Calculated properties

Compound & System & Method & Remark & Adsorption energy difference from the bare surface (positive if weaker) [eV] \\
\hline
SiHI2 adsorbed on Si-terminated C54-TiSi2(111) precovered with 1.7 C6H6 per nm² & 1.82 nm² cell & rev-vdW-DF2 & this method missed its lab check on clean surfaces; the clean surface's cell may differ in width & -0.27 \\
N2 adsorbed on a (111) rhodium surface already carrying 1.9 ethylcyclopentadienyl ligands per square nanometer & periodic surface cell of 1.57 square nanometres & rev-vdW-DF2 & this method missed its lab check on clean surfaces; the clean surface's cell may differ in width & 0.00 \\
HCOOH on Cp-precovered Mo(321) (2.4 Cp/nm²) & periodic surface cell of 1.67 square nanometres & RPBE//rev-vdW-DF2 & the same calculation in rev-vdW-DF2 missed its lab check on clean surfaces; the layer has a lower arrangement that the search missed; the clean surface's cell may differ in width & 0.66 \\
HCOOH on iridium(111) with a Me-amd precoverage of 2.5 per nm² & 1.61 nm² cell, Me-amd: N,N'-dimethylacetamidinate & rev-vdW-DF2 & this method missed its lab check on clean surfaces; the clean surface's cell may differ in width; it binds differently on the clean surface & -0.11 \\
Si2Cl6 on CoSi2(111), Si termination, precovered with 3.4 (Cp) per nm² & periodic surface cell of 1.49 square nanometres & r2SCAN+rVV10//rev-vdW-DF2 & the same calculation in rev-vdW-DF2 missed its lab check on clean surfaces; the search may have missed a lower arrangement of the layer; the clean surface's cell may differ in width & -0.11 \\
atomic hydrogen on Ru(0001) at a preadsorbed hfac coverage of 1.3 nm⁻² & 1.59 nm² cell, hfac: hexafluoroacetylacetonate & r2SCAN+rVV10//rev-vdW-DF2 & the same calculation in rev-vdW-DF2 missed its lab check on clean surfaces; the clean surface's cell may differ in width & 0.01 \\
Al(CH3)2 on Al-terminated RuAl(100) pre-covered with 2.5 EtCp nm⁻² & periodic surface cell of 1.61 square nanometres & RPBE//rev-vdW-DF2 & the same calculation in rev-vdW-DF2 missed its lab check on clean surfaces; the layer rearranges into a higher form than its reference, and a lower one may exist; an adsorbed state may be short-lived; the search may have missed a lower arrangement of the layer; the clean surface's cell may differ in width & 1.39 \\
Ni(CH2CHCH2)2 adsorbate on the Al/Ni-terminated NiAl(110) slab with a pre-existing Ni adlayer of 22.4 atoms nm⁻² & periodic surface cell of 0.94 square nanometres & RPBE//rev-vdW-DF2 & the same calculation in rev-vdW-DF2 missed its lab check on clean surfaces; the surface itself rearranges; the layer rearranges into a higher form than its reference, and a lower one may exist; an adsorbed state may be short-lived; it binds differently on the clean surface & -2.74 \\
Al(CH3)2Cl adsorbed on (110)-oriented, Al/Co-terminated CoAl after prior adsorption of 3.3 CH2CHCH2 per nm² & periodic surface cell of 0.91 square nanometres & rev-vdW-DF2 & this method missed its lab check on clean surfaces; an adsorbed state may be short-lived; it may split as it lands & 0.08 \\
AlCl3 on Al-terminated θ-CuAl2(001) at a dmap precoverage of 2.2 per nm² & 1.83 nm² cell, dmap: 1-dimethylamino-2-propoxide & RPBE//rev-vdW-DF2 & the same calculation in rev-vdW-DF2 missed its lab check on clean surfaces; the surface itself rearranges; the layer rearranges into a higher form than its reference, and a lower one may exist; the clean surface's cell may differ in width & 0.79 \\
Si3H8(ads) on Mo3Si(110) (Si-term., 3.7 N(CH3)2/nm² preadsorbed) & periodic surface cell of 1.35 square nanometres & r2SCAN+rVV10//rev-vdW-DF2 & the same calculation in rev-vdW-DF2 missed its lab check on clean surfaces; the layer rearranges into a higher form than its reference, and a lower one may exist; an adsorbate has partly split; it may split as it lands; the search may have missed a lower arrangement of the layer & 0.49 \\
SiH3SiH2(ads) on NbSi2(10-12) (Si-term., 7.8 CH3O/nm² preadsorbed) & periodic surface cell of 1.53 square nanometres & optB88-vdW//rev-vdW-DF2 & the same calculation in rev-vdW-DF2 missed its lab check on clean surfaces; the surface itself rearranges; an adsorbed state may be short-lived; the clean surface was searched harder than the layer & 1.65 \\
atomic H adsorbed on Si-terminated tetragonal MoSi2(112) precovered with 3.6 (Cp) per nm² & periodic surface cell of 1.65 square nanometres & r2SCAN+rVV10//rev-vdW-DF2 & the same calculation in rev-vdW-DF2 missed its lab check on clean surfaces; the search may have missed a lower arrangement of the layer; the clean surface's cell may differ in width & 0.33 \\
SiH2I on Co/Si-terminated CoSi(100) with preadsorbed acac (2.6 nm⁻²) & 1.56 nm² cell, acac: acetylacetonate & RPBE//rev-vdW-DF2 & the same calculation in rev-vdW-DF2 missed its lab check on clean surfaces; the clean surface's cell may differ in width & 0.91 \\
AlI3 adsorbed on (110)-oriented, Al/Rh-terminated RhAl after prior adsorption of 3.0 CH2CHCH2 per nm² & periodic surface cell of 1.01 square nanometres & rev-vdW-DF2 & this method missed its lab check on clean surfaces; an adsorbed state may be short-lived; it may split as it lands & 0.71 \\
SiH3SiH2 adsorbed on Ru/Si-terminated CsCl-type RuSi(110) precovered with 14.4 Si per nm² & periodic surface cell of 0.97 square nanometres & RPBE//rev-vdW-DF2 & the same calculation in rev-vdW-DF2 missed its lab check on clean surfaces; the surface itself rearranges; a bond is so stretched that an adsorbate may be little more than its pieces; an adsorbed state may be short-lived; the clean surface was searched harder than the layer & 1.49 \\
Si3H8 adsorbed on Si-terminated IrSi(011) (axes b < a < c) precovered with 8.9 Cl per nm² & 1.57 nm² cell & rev-vdW-DF2 & this method missed its lab check on clean surfaces; an adsorbed state may be short-lived; it may split as it lands; it binds differently on the clean surface & 0.20 \\
SiH3CH3 on Ni-terminated δ-Ni2Si(100) (b < a < c setting) with 5.7 Cl nm⁻² preadsorbed & periodic surface cell of 1.05 square nanometres & r2SCAN+rVV10//rev-vdW-DF2 & the same calculation in rev-vdW-DF2 missed its lab check on clean surfaces; it may split as it lands & 0.31 \\
Ni(dmap)2 adsorbed on Ni/Si-terminated NiSi(111) precovered with 7.8 Ni per nm² & 1.54 nm² cell, dmap: 1-dimethylamino-2-propoxide & RPBE//rev-vdW-DF2 & the same calculation in rev-vdW-DF2 missed its lab check on clean surfaces; an adsorbed state may be short-lived; the clean surface was searched harder than the layer; it binds differently on the clean surface & 1.79 \\